DFT results

Zn2SSe (P3m1), -1.5% biaxial strain in the (0001) plane | GGA-PBE | out-of-plane strain ε_⊥ for the (0001) orientation: 0.858 %
ordered Si0.5Ge0.125Sn0.375 (R3m), -0.8% equibiaxial strain in (0001) | GGA-PBEsol | out-of-plane strain ε_⊥ for the (0001) orientation: 0.452 %
WNbSe2Te2 (P3m1), -0.8% equibiaxial strain in (0001) | rev-vdW-DF2 | out-of-plane strain ε_⊥ for the (0001) orientation: 0.398 %
WMoSe4 (P-6m2), +2.25% biaxial strain in the (0001) plane | PBE+D3(BJ) | out-of-plane strain ε_⊥ for the (0001) orientation: -0.859 %
Mg3ZnO4 (R-3m), -1% biaxial strain in the (0001) plane | GGA-PBE | out-of-plane strain ε_⊥ for the (0001) orientation: 0.455 %
NbWS3Te (P3m1), +1.5% equibiaxial strain in (0001) | PBE+D3(BJ) | out-of-plane strain ε_⊥ for the (0001) orientation: -1.241 %
VSnS2Se2 (P3m1), -1.6% equibiaxial strain in (0001) | PBE+D3(BJ) | out-of-plane strain ε_⊥ for the (0001) orientation: 1.440 %
NbWS2Se2 (P-6m2), +1% equibiaxial strain in (0001) | PBE+D3(BJ) | out-of-plane strain ε_⊥ for the (0001) orientation: -0.309 %
GaAlN2 (P3m1), +3% biaxial strain in the (0001) plane | GGA-PBEsol | out-of-plane strain ε_⊥ for the (0001) orientation: -1.571 %
Li8HfO6 (R-3), +1.2% biaxial strain in the (0001) plane | GGA-PBEsol | out-of-plane strain ε_⊥ for the (0001) orientation: -0.714 %
InGa3O6 (R3), +1% biaxial strain in the (0001) plane | GGA-PBEsol | out-of-plane strain ε_⊥ for the (0001) orientation: -0.794 %
Hf4AlN3 (P63/mmc), +1% biaxial strain in the (0001) plane | GGA-PBEsol | out-of-plane strain ε_⊥ for the (0001) orientation: -0.768 %